Simulation summary

K2TlVSe4 (space group I-42m), at 0.5 GPa by RS-DDH -> calculated band gap 2.4 eV
YP2 (space group P6/mmm) by LDA -> calculated band gap 0.0 eV
Al2 As1 Ga3 N2 P2 (space group Cm) by HSE06 -> calculated band gap 0.3 eV
Ag2 B1 Ga1 O4 (space group I-4), +1.5% isotropic strain within the (001) plane by N12-SX -> calculated band gap 1.9 eV
As1 Ca2 K2 Sb1 (space group P4mm) by HSE06 -> calculated band gap 2.2 eV
Ag1 Au1 Cl6 (space group R-3) by HSE06 -> calculated band gap 1.6 eV
Al2 Hf1 Ti1 (space group P4/mmm) by HSE06 -> calculated band gap 0.0 eV
Cd3 Ge2 Si2 Sr2 Zn1 (space group C2) by HISS -> calculated band gap 0.0 eV